At the r2SCAN+SOC level, the neutral N vacancy (V_N) (site 2 of 3) in C2 Hf2 N3 Zr3 [Cm] (30-atom supercell, referenced to the pure elements) (remark: doubtful: it includes the strain energy of another functional's geometry) shows a formation energy of 3.7 eV.
At the DFT (LDA) level, a neutral Sr-on-Ca antisite (Sr_Ca) in As1 Ca1 Mg1 P1 Sr1 [Cmc2₁] (60-atom supercell, referenced to the pure elements) (remark: doubtful: it includes the strain energy of another functional's geometry) shows a formation energy of 0.0 eV.
At the DFT (PBEsol) level, the (010) surface plane of Au3 Ca1 Sn3 [P2₁/m] (7.0-Å-thick slab) shows an E_surf of 0.6 J/m^2.
According to SCAN+rVV10, S substituting for N (S_N) (3-fold site) in N6 Sr1 [Fddd] (substituted fraction x = 1/36) has a net spin magnetization integrated over the cell of 1 Bohr magnetons and a maximum local spin moment of 0.300 Bohr magnetons.